According to r2SCAN shifted to the HSE06 gap, Ca2RhRuO6 (P21/c, #14) has a computed optical absorption onset relative to Eg of 0.25 eV, a lowest photon energy with direct absorption coefficient α_dir ≥ 10 μm⁻¹ of 1.57 eV, a linear absorption coefficient (direct transitions, 589 nm) of 41 per μm and a theoretical maximum power conversion efficiency of a 0.5 μm thick solar cell from direct absorption of 27.8 %.